{"compound": "tetragonal WMoSi4", "space_group": "No. 123", "method": "PW91", "density of states within about 0.2 eV of the Fermi energy [states/eV per atom]": 0.086}